HSE06 run on interstitial hydrogen near the interface between HfO2 and Si(001), 0.2 Å into the Si from interface 1, the upper (001) face of Si against HfO2, bonded to 1 O at charge +1, bonded to 2 Hf at charge -1 (remark: one site in one model; its rebonding leaves an atom further out short of a bond; its depth differs with its charge; this method missed its lab check) finished: effective correlation energy U (charge 0) = -2.54 eV
TASK run on germanium vacancy close to the interface between SiO2 and Si0.5Ge0.5(001) strained to the Si lattice constant, 3.3 Å into the Si0.5Ge0.5 from interface 2, at a site bonded to 2 Ge + 2 Si (remark: one site in one model; a nearby site is lower; a lower state of another sort isn't counted; not converged with the cell's size; the same calculation in HSE06 missed its lab check) finished: effective correlation energy U (charge 0) = 0.09 eV
HISS run on interstitial H near the interface of SiO2 on Si(111), 3.4 Å into the amorphous SiO2 from interface 1, bonded to 1 O at charge +1, bonded to 1 Si at charge -1 (remark: one site in one model; includes a wider rearrangement of the stack; its rebonding leaves an atom further out short of a bond; the H stays a proton, with its electrons on the stack's own atoms; the same calculation in HSE06 missed its lab check) finished: effective correlation energy U (charge 0) = -0.81 eV
HISS run on N on O's site near the interface of amorphous SiO2 on amorphous InGaZnO4, 0.3 Å into the amorphous SiO2 from interface 1, at a site bonded to 1 In + 1 Si + 1 Zn (remark: one site in one model; a nearby site is lower; a lower state of another sort isn't counted; includes a wider rearrangement of the stack; not converged with the cell's size; an unsure charge correction; its depth differs with its charge; the same calculation in HSE06 missed its lab check) finished: effective correlation energy U (charge +4) = -0.74 eV, effective correlation energy U (charge +3) = 0.80 eV
HISS run on interstitial H near the orthorhombic Hf0.5Zr0.5O2(100)/amorphous Al2O3 interface, 2.1 Å into the amorphous Al2O3 from interface 2, bonded to 1 O at charge +1, bonded to 1 Al at charge -1 (remark: one site in one model; the same calculation in HSE06 missed its lab check) finished: effective correlation energy U (charge 0) = -3.61 eV
r2SCAN run on substitutional N on an O site near the amorphous HfO2/amorphous InGaZn4O7 interface, 0.2 Å into the amorphous InGaZn4O7 from interface 2, at a site bonded to 2 Hf + 1 Zn (remark: one site in one model; the same calculation in HSE06 missed its lab check) finished: effective correlation energy U (charge +1) = 0.23 eV, effective correlation energy U (charge 0) = 0.35 eV
HISS run on N on Si's site near the interface of SiO2 on the polar faces of 4H-SiC, 0.6 Å into the 4H-SiC from interface 2, the C face, (000-1), of 4H-SiC against SiO2, at a site bonded to 4 C (remark: one site in one model; includes a wider rearrangement of the stack; the same calculation in HSE06 missed its lab check) finished: effective correlation energy U (charge 0) = 1.05 eV, effective correlation energy U (charge -1) = 1.57 eV, effective correlation energy U (charge -2) = -0.15 eV
TASK run on O_i near the a-ZrO2/a-Al2O3 interface, 5.3 Å into the amorphous ZrO2 from interface 1, bonded to 1 O + 2 Zr at charge +2, bonded to 3 Zr at charge -2 (remark: one site in one model; the defect moves or rebonds away from this site; the same calculation in HSE06 missed its lab check) finished: effective correlation energy U (charge +1) = 0.62 eV
HISS run on interstitial O near the Al2SiO5/GaN(0001) interface, 4.6 Å into the amorphous Al2SiO5 from interface 2, the N face, (000-1), of GaN against Al2SiO5, bonded to 2 Al + 1 O at charge 0, bonded to 2 Al at charge -2 (remark: one site in one model; includes a wider rearrangement of the stack; the defect moves or rebonds away from this site; its depth differs with its charge; the same calculation in HSE06 missed its lab check) finished: effective correlation energy U (charge -1) = -0.53 eV
HSE06 run on near-interface N vacancy in Al2O3/Al0.25Ga0.75N(0001), 6.1 Å into the Al0.25Ga0.75N from interface 2, the N face, (000-1), of Al0.25Ga0.75N against Al2O3, at a site bonded to 4 Ga (remark: one site in one model; not converged with the cell's size; this method missed its lab check) finished: effective correlation energy U (charge +2) = -0.02 eV
r2SCAN run on In on Hf's site near the interface of amorphous HfO2 on amorphous InGaZnO4, 1.5 Å into the amorphous HfO2 from interface 1, at a site bonded to 6 O (remark: one site in one model; includes a wider rearrangement of the stack; involves a charge at which the stack's own anions bond to each other; not converged with the cell's size; the same calculation in HSE06 missed its lab check) finished: effective correlation energy U (charge 0) = -0.52 eV
HISS run on V_O defect in the interface region of a-La2O3 on a-SiO2, 2.4 Å into the amorphous La2O3 from interface 1, at a site bonded to 3 La (remark: one site in one model; the same calculation in HSE06 missed its lab check) finished: effective correlation energy U (charge 0) = 0.47 eV
r2SCAN run on Al vacancy near the heterointerface of Al0.5Ga0.5N grown pseudomorphically on GaN(0001), 1.6 Å into the Al0.5Ga0.5N from interface 1, the Ga face, (0001), of GaN against Al0.5Ga0.5N, at a site bonded to 4 N (remark: one site in one model; the same calculation in HSE06 missed its lab check) finished: effective correlation energy U (charge -1) = 0.41 eV, effective correlation energy U (charge -2) = 0.34 eV
HSE06 run on carbon substituted for silicon near the interface of Al2O3 with the (0001) face of 4H-SiC, 3.4 Å into the 4H-SiC from interface 1, the Si face, (0001), of 4H-SiC against Al2O3, at a site bonded to 4 C (remark: one site in one model; this method missed its lab check) finished: effective correlation energy U (charge 0) = 3.96 eV, effective correlation energy U (charge -1) = -0.49 eV
HSE06 run on an O vacancy near the interface of Al2O3 on In-terminated InAs(001), 4.5 Å into the amorphous Al2O3 from interface 2, the lower cation-terminated (001) face of InAs against Al2O3, at a site bonded to 3 Al (remark: one site in one model; includes a wider rearrangement of the stack; a nearby site is lower; a lower state of another sort isn't counted; a lower structure may be missing; this method missed its lab check) finished: effective correlation energy U (charge +1) = -2.44 eV
HSE06 (relaxed in HSE06) run on amorphous gallium zinc oxide (5:1 Ga:Zn) with one O replaced by N, at an O site originally bonded to Ga at 1.84 Å, Ga at 1.88 Å, Ga at 1.90 Å (remark: a learned potential made the glass; not checked against measurements, and a related check on crystals missed; one site in one model) finished: effective correlation energy U = 0.54 eV
HSE06 (relaxed in HSE06) run on interstitial oxygen in amorphous InGaZnO4 quenched at 3 K/ps, at a site where it rests at charge 0 as a peroxide ion, with O bonded to Zn at 2.08 Å, Ga at 2.20 Å, Zn at 2.21 Å, and O bonded to Ga at 1.93 Å, In at 2.20 Å (remark: a learned potential made the glass; not checked against measurements, and a related check on crystals missed; one site in one model; includes a lasting rearrangement of the glass) finished: effective correlation energy U = -0.63 eV
HISS run on Ga on As's site near the interface of Al2O3 on As-terminated GaAs(001), 9.4 Å into the GaAs from interface 2, the lower As-terminated (001) face of GaAs against Al2O3, at a site bonded to 4 Ga (remark: one site in one model; not converged with the cell's size; the same calculation in HSE06 missed its lab check) finished: effective correlation energy U (charge +1) = 0.27 eV, effective correlation energy U (charge 0) = 0.47 eV, effective correlation energy U (charge -1) = 0.32 eV
r2SCAN run on interstitial hydrogen near the interface between Al2O3 and Ge(001), 0.2 Å into the Ge from interface 1, the upper (001) face of Ge against Al2O3, bonded to 1 O at charge +1, bonded to 1 Ge at charge -1 (remark: one site in one model; not converged with the cell's size; its depth differs with its charge; the same calculation in HSE06 missed its lab check) finished: effective correlation energy U (charge 0) = -1.57 eV
r2SCAN run on O interstitial near the interface of a-Al2O3 and the (-201) face of β-phase Ga2O3, 3.1 Å into the amorphous Al2O3 from interface 1, bonded to 2 Al + 1 O at charge +2, bonded to 3 Al at charge -2 (remark: one site in one model; its depth differs with its charge; the same calculation in HSE06 missed its lab check) finished: effective correlation energy U (charge +1) = 1.15 eV, effective correlation energy U (charge 0) = 0.88 eV, effective correlation energy U (charge -1) = -0.36 eV
TASK run on V_Ga near the interface of HfO2 with the (0001) face of GaN, 4.2 Å into the GaN from interface 2, the N face, (000-1), of GaN against HfO2, at a site bonded to 4 N (remark: one site in one model; the same calculation in HSE06 missed its lab check) finished: effective correlation energy U (charge -1) = 0.28 eV, effective correlation energy U (charge -2) = 0.41 eV
HISS run on O_i near the a-HfO2/1L-WS2 interface, 3.7 Å into the amorphous HfO2 from interface 2, bonded to 2 Hf at charge 0, bonded to 4 Hf at charge -2 (remark: one site in one model; includes a wider rearrangement of the stack; the defect moves or rebonds away from this site; its depth differs with its charge; the same calculation in HSE06 missed its lab check) finished: effective correlation energy U (charge -1) = -1.42 eV
TASK run on O_i near the a-HfO2/a-SiO2 interface, 1.3 Å into the amorphous HfO2 from interface 1, bonded to 3 Hf at charge +1, bonded to 1 Hf + 1 Si at charge -2 (remark: one site in one model; includes a wider rearrangement of the stack; the defect moves or rebonds away from this site; not converged with the cell's size; its depth differs with its charge; the same calculation in HSE06 missed its lab check) finished: effective correlation energy U (charge 0) = 1.36 eV, effective correlation energy U (charge -1) = -0.56 eV
r2SCAN run on Ga_As near the Al2O3/cation-terminated In0.5Ga0.5As(001) interface, 0.7 Å into the In0.5Ga0.5As from interface 2, the lower cation-terminated (001) face of In0.5Ga0.5As against Al2O3, at a site bonded to 2 Ga + 2 In (remark: one site in one model; includes a wider rearrangement of the stack; the defect moves or rebonds away from this site; not converged with the cell's size; its depth differs with its charge; the same calculation in HSE06 missed its lab check) finished: effective correlation energy U (charge 0) = 0.69 eV
HSE06 run on nitrogen substituting for oxygen in amorphous indium gallium zinc oxide (In:Ga:Zn = 3:1:1), at an O site originally bonded to Zn at 1.92 Å, In at 2.06 Å, In at 2.08 Å (remark: a learned potential made the glass; not checked against measurements, and a related check on crystals missed; a single hole may be bound too weakly; one site in one model; includes a lasting rearrangement of the glass) finished: effective correlation energy U = -0.29 eV
HSE06 run on an As vacancy near the interface of pseudomorphic Al0.25Ga0.75As on GaAs(001), 6.4 Å into the GaAs from interface 1, at a site bonded to 4 Ga (remark: one site in one model; this method missed its lab check) finished: effective correlation energy U (charge +2) = -0.32 eV, effective correlation energy U (charge +1) = 0.98 eV, effective correlation energy U (charge 0) = -0.15 eV
TASK run on single Si vacancy in the near-interface region of Si4O5N2 on (001)-oriented Si, 7.7 Å into the Si from interface 1, at a site bonded to 4 Si (remark: one site in one model; a broken-symmetry spin state; the same calculation in HSE06 missed its lab check) finished: effective correlation energy U (charge -1) = 0.35 eV
HISS run on Zr at the Si site near the interface of orthorhombic Hf0.5Zr0.5O2(100) on a-SiO2, 1.5 Å into the amorphous SiO2 from interface 1, at a site bonded to 4 O (remark: one site in one model; the same calculation in HSE06 missed its lab check) finished: effective correlation energy U (charge -1) = 0.67 eV
HSE06 run on V_Si defect in the near-interface region of SiO2-on-Si0.75Ge0.25(110) with Si0.75Ge0.25 pseudomorphically strained to Si, 8.5 Å into the Si0.75Ge0.25 from interface 2, at a site bonded to 1 Ge + 3 Si (remark: one site in one model; a nearby site is lower; a lower state of another sort isn't counted; this method missed its lab check) finished: effective correlation energy U (charge 0) = 0.79 eV, effective correlation energy U (charge -1) = 0.35 eV
HISS run on H_i near the a-Al2O3/bixbyite In2O3(001) interface, 2.3 Å into the bixbyite In2O3 from interface 1, bonded to 1 O at charge +1, bonded to 2 In at charge -1 (remark: one site in one model; its depth differs with its charge; the same calculation in HSE06 missed its lab check) finished: effective correlation energy U (charge 0) = -4.00 eV
HISS run on an interstitial O2 molecule in amorphous In-Ga oxide (In:Ga = 1:5), mean over sites beside voids (remark: a learned potential made the glass; not checked against measurements, and a related check on crystals missed) finished: effective correlation energy U = 0.45 eV
r2SCAN run on O_i near the a-Al2O3/a-InGaZnO4 interface, 1.5 Å into the amorphous InGaZnO4 from interface 2, bonded to 1 Al + 1 O at charge 0, bonded to 1 Al + 2 In at charge -2 (remark: one site in one model; includes a wider rearrangement of the stack; not converged with the cell's size; the same calculation in HSE06 missed its lab check) finished: effective correlation energy U (charge -1) = -0.13 eV